Computed values

| Crystal | Space group | System | Theory | Result |
|---|---|---|---|---|
| PdZn7 | No. 225 | - | BEEF-vdW | density of states within about 0.4 eV of the Fermi level 0.267 states/eV per atom |
| Ba2Sr3In5Sn | P-6m2 | neutral Sr vacancy (14-fold site), 33-atom cell, from the pure elements | PET-OMat-S (machine-learned potential) | formation energy 1.2 eV |